Simulation summary

Zr2TaC2 (space group C2/c, no. 15)
functional: r2SCAN
average atomic basin volume of zirconium from Bader analysis: 14.5 Å3
average atomic basin volume of tantalum from Bader analysis: 17.3 Å3
average atomic basin volume of carbon from Bader analysis: 13.7 Å3

PdGaSn (space group Pnma, no. 62)
functional: r2SCAN
average atomic basin volume of palladium from Bader analysis: 19.4 Å3
average atomic basin volume of gallium from Bader analysis: 17.3 Å3
average atomic basin volume of tin from Bader analysis: 22.8 Å3

Ag2ZnSiO4 (space group I-4, no. 82)
functional: r2SCAN
average atomic basin volume of silver from Bader analysis: 18.6 Å3
average atomic basin volume of zinc from Bader analysis: 10.0 Å3
average atomic basin volume of silicon from Bader analysis: 2.8 Å3
average atomic basin volume of oxygen from Bader analysis: 13.3 Å3

Ti6PtSn (space group Pm-3, no. 200)
functional: r2SCAN
average atomic basin volume of titanium from Bader analysis: 13.0 Å3
average atomic basin volume of platinum from Bader analysis: 28.8 Å3
average atomic basin volume of tin from Bader analysis: 27.2 Å3

Y5PdSe4 (space group C2/m, no. 12)
functional: r2SCAN
average atomic basin volume of yttrium from Bader analysis: 16.1 Å3
average atomic basin volume of palladium from Bader analysis: 34.4 Å3
average atomic basin volume of selenium from Bader analysis: 31.9 Å3

Ag7Zn2InSb2 (space group Cmmm, no. 65)
functional: r2SCAN
average atomic basin volume of silver from Bader analysis: 18.9 Å3
average atomic basin volume of zinc from Bader analysis: 14.9 Å3
average atomic basin volume of indium from Bader analysis: 18.5 Å3
average atomic basin volume of antimony from Bader analysis: 24.9 Å3

ScHf5Zn6 (space group Immm, no. 71)
functional: r2SCAN
average atomic basin volume of scandium from Bader analysis: 11.5 Å3
average atomic basin volume of hafnium from Bader analysis: 16.9 Å3
average atomic basin volume of zinc from Bader analysis: 19.4 Å3

Mg2MnAu9 (space group P4/mmm, no. 123)
functional: r2SCAN
average atomic basin volume of magnesium from Bader analysis: 5.6 Å3
average atomic basin volume of manganese from Bader analysis: 11.3 Å3
average atomic basin volume of gold from Bader analysis: 20.5 Å3

Zr4SiN2 (space group Cmcm, no. 63)
functional: r2SCAN
average atomic basin volume of zirconium from Bader analysis: 14.4 Å3
average atomic basin volume of silicon from Bader analysis: 24.0 Å3
average atomic basin volume of nitrogen from Bader analysis: 12.9 Å3

BaAg6Au6 (space group Immm, no. 71)
functional: r2SCAN
average atomic basin volume of barium from Bader analysis: 24.7 Å3
average atomic basin volume of silver from Bader analysis: 18.3 Å3
average atomic basin volume of gold from Bader analysis: 20.5 Å3

C9H8O4 (space group P-1, no. 2)
functional: r2SCAN+rVV10
average atomic basin volume of carbon from Bader analysis: 9.0 Å3
average atomic basin volume of hydrogen from Bader analysis: 6.1 Å3
average atomic basin volume of oxygen from Bader analysis: 16.2 Å3

HfTiCSe (space group P-6m2)
functional: r2SCAN
average atomic basin volume of hafnium from Bader analysis: 12.4 Å3
average atomic basin volume of titanium from Bader analysis: 9.3 Å3
average atomic basin volume of carbon from Bader analysis: 14.4 Å3
average atomic basin volume of selenium from Bader analysis: 22.5 Å3